Simulation summary

At the r2SCAN level, interstitial H in amorphous In-W-Zn oxide (In:W:Zn = 3:1:2) (155-atom sample no. 2) (remark: a learned potential made the glass; the activation energy is too high, to judge by measurements on In-Ga-Zn oxides) shows a long-range migration barrier from the deepest site (charge +1) of 1.10 eV.

According to r2SCAN, Cl on Se's site next to interstitial H in 2H-WSe2 [P63/mmc] (2H polytype, at the measured lattice, charge 0, Cs symmetry, local vibrational mode: the highest of 3, mainly a stretch of W-H) has a harmonic wavenumber of 2369 cm-1 and a harmonic wavenumber (D in place of the defect's H) of 1680 cm-1.

At the r2SCAN level, the 11 O atoms (those within 4 Å of the defect) at an O vacancy (charge +2; the missing O was bonded to 3 Ga; nearest metals Ga at 1.4 Å, Ga at 2.0 Å, Ga at 2.3 Å, Ga at 2.7 Å and Ga at 3.3 Å) in Ga2O3 in the amorphous state (remark: not checked against measurements; a learned potential made the glass; without the cell's charged background, about 0.2 eV higher per unit of positive charge) shows a mean initial-state O 1s binding-energy shift (relative to the same atoms without the defect) of -0.11 eV.

At the PBE0-D3(BJ)//ωB97X-D3(BJ) level, the entrance-channel complex of the gas-phase Ga(CH3)2F + HF → Ga(CH3)F2 + CH4 protolysis (singlet spin state) (remark: not checked against measurements) shows an enthalpy at 298 K relative to the separated reactants of -47.5 kJ/mol.